Crystal  Space group  Method  Calculated electronic band gap [eV]
Mg2In3GaO8  R-3m  HSE06  3.63